Compound; Symmetry; System; Method; Remark; Result
aqueous cleavage of the Si-Cl bond of Si(OSiH3)(OH)2-Cl (a cluster model of SiO2 with leftover Cl) by F⁻; -; 3 further explicit waters, etchant at 1 mol/L, associative path; ωB97M-V/SMD//B3LYP-D4; this method missed its lab check; "reactant-complex free energy at 25 °C, referenced to the free reactants 7.9 kJ/mol; ΔG_TS1 relative to the sum of the isolated reactants (Si–F bond making, T = 25 °C) 23.5 kJ/mol; free energy of the adduct intermediate relative to the isolated reactants at 25 °C -9.7 kJ/mol; Gibbs free energy of TS2 (Si–Cl bond cleavage) relative to the separated reactants at 25 °C -9.6 kJ/mol; product-complex free energy at 25 °C, referenced to the free reactants -66.5 kJ/mol"
bare CoSi2(111), ending in a Si-Co-Si trilayer; -; C atom (bonded to 3 H and C) of intact adsorbed acetic acid, coverage 0.91 per nm²; r2SCAN ΔSCF on r2SCAN+rVV10 geometries; "not checked against measurements; at best metastable, as a reacted form is lower"; C 1s XPS shift, initial-state part (ref. C bonded to 3 H and 1 C in AcOH gas, Φ of adsorbate-free surface added) 1.79 eV
(OH + H)/Si(100)-(2×1) (one pair per dimer, all OH on one side of the row); -; "surface Si atom (bonded to H and 3 Si; 1.5 Å below the surface's top heavy atom; one of 4 alike)"; r2SCAN ΔSCF on r2SCAN+rVV10 geometries; -; "Si 2p3/2 core-electron binding energy (CEBE) relative to vacuum after calibration to a single measured line 103.77 eV; silicon 2p3/2 core-electron binding energy shift (ΔCEBE) from the same level in the substrate 0.20 eV; Si 2p3/2 CLS in the initial-state approximation, relative to the substrate peak -0.06 eV; Si 2p3/2 final-state shift vs. the substrate line 0.26 eV"
beta-Ga2O3; -; hydrogen–lithium complex (H(i)–Li(Ga)), in its lowest form at each charge; DD-r2SCAN; not checked against measurements; "relaxation volume in charge state +1 with the Fermi level at the valence band maximum 4.2 Å3; V_rel (q = +1, E_F = CBM) 11.4 Å3"
the gas-phase ion-pair formation e⁻ + BaMe → Ba⁺ + CH3⁻ + e⁻; -; -; B2GP-PLYP-D3(BJ)//ωB97X-D3(BJ); not checked against measurements; minimum energy thermochemically required for the reaction at 0 K 6.91 eV
first transition state in the aqueous cleavage of the Si-H bond of Si(SiH3)(PH2)(OH)-H (a cluster model of silicon with phosphorus) by F⁻; -; "3 further explicit waters, etchant at 1 mol/L, associative path; at this point: Si-F forms"; B3LYP-D4/C-PCM; -; "d(Si–H) for the bond to the leaving group 1.486 Å; imag. freq. (abs. value) 90 cm⁻¹; interatomic distance r(Si-F) for the developing bond 2.257 Å; attack angle relative to the bond to the leaving group 78 °"
substitutional Cl at a top-layer Si site of Ni/Si-terminated NiSi(111); -; axes b < a < c; r2SCAN+rVV10 on rescaled rev-vdW-DF2 geometries; "the same calculation in rev-vdW-DF2 missed its lab check on pure metals; metastable, as the impurity lies lower away from the site"; "incorporation energy of Cl in place of Si (Cl supplied by gaseous HCl minus ½ H2, displaced atom going to crystalline Si) 0.28 eV; segregation energy ΔE_seg referenced to a like site 4.9 Å beneath the surface (negative values favour this site) -2.91 eV"
NF2 adsorbed on hydroxylated α-Al2O3(0001), with 15.3 bridging OH per nm²; -; coverage 0.73 per nm², intact; r2SCAN+rVV10; -; "deformation energy of the substrate 0.00 eV; adsorbate preparation energy 0.00 eV; adsorbate-surface interaction energy E_int at the adsorbed geometry -0.25 eV; nonlocal correlation contribution to the adsorption energy (dispersion) -0.13 eV; ΔE_ZPE on adsorption 0.02 eV; top harmonic vibrational wavenumber of the adsorbate 1080 cm⁻¹"
the gas-phase reaction SiF3(NEt2) → SiHF3 + EtN=CHMe; -; -; r2SCAN-D4//PBE0-D3(BJ); not checked against measurements; single-step enthalpy barrier at 298 K 275.4 kJ/mol
amorphous SiO2 with 4.1 OH per nm²; -; "reaction O-H* + HfI4 → O-HfI3* + HI at a full inhibitor layer of butylphosphonic acid (bound by BuPO3H2 + OH* → PC4H10O3* + H2O; 3.4 per nm²), 1.45 nm² cell"; optB88-vdW//r2SCAN+rVV10; "not checked against measurements; an unconfirmed saddle; one patch of a glass that a learned potential made; the slab has a lower form"; "E_TS − E(separated reactants) 1.01 eV; E_TS − E_IS, with the adsorbed state as initial state (IS) 2.70 eV; ΔE_TS = E_TS(with inhibitor) − E_TS(without inhibitor), best site on each surface 1.88 eV"
P21/c monoclinic phase of Hf0.5Zr0.5O2 with Mg dopants at 3.12% of cation sites and charge-neutralizing O vacancies at 1.56% of sites; -; clamped to the polar phase's (111) plane at +3% biaxial strain, in its own lowest orientation, one quasi-random Zr16Hf15MgO63 cell; r2SCAN+rVV10; -; "mean net Bader charge of Mg 1.77 e; mean net Bader charge of Hf 2.72 e; mean net Bader charge of Zr 2.68 e; mean net Bader charge of O -1.36 e"
amorphous oxide of In and Zn in the atomic ratio 1:3; -; O atom (bonded to 2 In and 2 Zn at 1.94 to 2.15 Å), defect-free, quenched sample 4; r²SCAN; "such values missed their lab check; a learned potential made the glass; the sign means little, as η is near 1"; "electric quadrupole coupling constant C_Q of the O-17 nucleus -2.03 MHz; η_Q 0.96"
amorphous In-Ga-Zn oxide (In:Ga:Zn = 2:1:1); -; In atom (bonded to 5 O at 2.04 to 2.18 Å), defect-free, quenched sample 6; r²SCAN; "such values missed their lab check, which had only other elements; a learned potential made the glass"; "quadrupole coupling constant C_Q of ¹¹⁵In 258 MHz; η_Q 0.81"
clean (110) surface of RuAl; -; F atom (bonded to Al and Ru of the surface) of adsorbed atomic F, coverage 1.00 per nm²; PBEsol ΔSCF on r2SCAN+rVV10 geometries; not checked against measurements; F 1s XPS chemical shift referenced to F bonded to H in the free HF molecule after addition of the adsorbate-free surface's work function -5.21 eV
O vacancy in the vicinity of the a-InGaZn4O7/a-HfO2 interface; -; 0.6 Å into the amorphous InGaZn4O7 from interface 1; TASK; "one site in one model; shallow levels aren't counted; a nearby site is lower; a lower state of another sort isn't counted; includes a wider rearrangement of the stack; a lower structure may be missing"; "most stable defect charge state with the Fermi energy at the amorphous InGaZn4O7 valence-band edge 2 e; thermodynamically stable charge state for E_F at the a-InGaZn4O7 CBM 0.00 e"
amorphous In-Ga-Zn-O (In:Ga:Zn = 5:1:6); -; "O atom (bonded to 3 In; to 3 In and 1 Zn without the defect; 2.25 Å from the defect) at an O vacancy (charge +2; the missing O was bonded to 4 In; nearest metals In at 1.7 Å, In at 2.1 Å, In at 2.3 Å, In at 2.5 Å and Zn at 3.2 Å)"; r²SCAN; "not checked against measurements; a learned potential made the glass; includes a lasting rearrangement of the glass; without the cell's charged background, about 0.2 eV higher per unit of positive charge; with the core hole its sign may differ"; "O 1s binding energy shift without final-state effects, relative to the O average in the defect-free film -0.06 eV; initial-state O 1s core-level shift (CLS) from the same atom's binding energy in the pristine structure 0.42 eV"
InGaZnO4 (indium gallium zinc oxide); P2/m, monoclinic; sulfur-for-oxygen substitution (S(O)), with its cations ordered, on the O site with 2 Ga + 2 Zn neighbours at a mean 1.99 Å, net spin 1 μB at charge +3 and 0 μB at charge +2, in a metastable form at charge +3; DD-r2SCAN; "one charge is never the lowest (negative U); an unsure charge correction; such values missed their lab check"; "E_em^vert (e⁻ capture, initial q = +3) 2.31 eV; vertical excitation energy from the VBM to the defect level, initial charge state +3 1.78 eV"
reaction WO2Br2⁺(g) → WO2Br(g) + Br⁺(g); -; -; ωB97M-V//ωB97X-D3(BJ); not checked against measurements; dissociation energy at 0 K 4.24 eV
wurtzite AlN with Ca on 16.7% of the cation sites and Hf on 16.7% of the cation sites; -; (0001) film at -1% biaxial strain, one quasi-random Al32Ca8Hf8N48 cell; r2SCAN+rVV10; -; "ECN of N 3.5; average bond length l_av of N 1.938 Å"
the gas-phase reaction Rh(Me-amd)(C2H4)2 → Rh(C2H4)2 + Me-amd; -; Me-amd: N,N'-dimethylacetamidinato; a collision-limit estimate on ωB97M(2)//PBE0-D3(BJ); "not checked against measurements; far from the other functionals"; "log10 of an upper bound on the high-pressure rate constant in s⁻¹ at 200 °C -19.1; log10 of an upper bound on the high-pressure rate constant in s⁻¹ at 300 °C -12.3; log10 of an upper bound on the high-pressure rate constant in s⁻¹ at 400 °C -7.6"
single Ag adatom on Ag(111) at −1.5% biaxial strain; -; -; RPBE; not checked against measurements; lowest hopping diffusion barrier 0.047 eV
gas-phase dissociative ionization e⁻ + TeMe(vinyl) → TeMe⁺ + C2H3 + 2 e⁻; -; -; ωB97M-V//ωB97X-D3(BJ); not checked against measurements; minimum energy thermochemically required for the reaction at 0 K 10.96 eV
Pca2₁ ZrO2 with 6.25% Y on cation sites, compensated by vacancies on 1.56% of O sites; -; (111) film at 0% biaxial strain, one quasi-random Zr30Y2O63 cell, single domain, axis 1 the long one and 3 along the polarization as counted from fluorite; r2SCAN+rVV10; not checked against measurements; "elastic constant C11 358 GPa; elastic constant C22 375 GPa; elastic constant C33 370 GPa; elastic constant C23 125 GPa; elastic constant C13 112 GPa; elastic constant C12 145 GPa"
A-La2O3; -; oxygen–hydrogen complex (O(i)–H(i)), charge 0, spin 1/2, about Cs symmetry, nucleus: La with 8 O at 2.34 to 3.02 Å, 2.39 Å from the atom with the most spin; HSE; "this charge is never the stable one; the isotropic part lacks core polarization"; "eigenvalue of the ¹³⁹La hyperfine interaction tensor with the smallest absolute value -19.3 MHz; intermediate-magnitude principal value of the ¹³⁹La hyperfine tensor -19.5 MHz; principal ¹³⁹La hyperfine coupling of largest magnitude -20.8 MHz"